DFT results

- MgPd7Te2 (I4/mmm): r2SCAN states at Fermi level with spin-orbit coupling 0.46 per eV per atom
- BiS2 (C2/m): r2SCAN+rVV10 electron mass within layers 0.44 m_e, electron density of states mass 0.85 m_e, effective density of conduction states at 300 K 2e+19 per cm³, distance to the next conduction band 0.44 eV, hole mass 0.39 m_e, hole mass within layers 0.28 m_e
- orthorhombic CsLi₂(NH₂)₃ (Cmcm, orthorhombic): r2SCAN+rVV10 formation energy -0.56 eV per atom
- monoclinic C₆H₈BrNO (P2₁/c, monoclinic): r2SCAN+rVV10 nearest neighbours (H–O) 0.99 Å, nearest neighbours (H–N) 1.04 Å, nearest neighbours (C–H) 1.08 Å, nearest neighbours (C–O) 1.36 Å, nearest neighbours (C–C) 1.38 Å, nearest neighbours (H–Br) 2.19 Å
- MgIr4Si6 (I-42m): r2SCAN reflectance (450 nm) 35 %, reflectance (550 nm) 34 %, reflectance (633 nm) 34 %, reflectance (650 nm) 33 %
- orthorhombic BaInAs (Pnma, orthorhombic): r2SCAN+rVV10 absorption of a small sphere in water (400 to 700 nm) 11 μm²/μm³, absorption of a small sphere in water (700 to 1350 nm) 3.7 μm²/μm³
- orthorhombic RbClO₂ (Cmcm, orthorhombic): HSE06 calculated least direct gap 4.75 eV, calculated band gap with spin-orbit coupling 4.23 eV
- CsTl3(SeO3)2 (P-3): r2SCAN gap slope with pressure -26.2 meV/GPa, calculated gap slope with log volume 0.68 eV, hydrostatic bulk modulus 26.1 GPa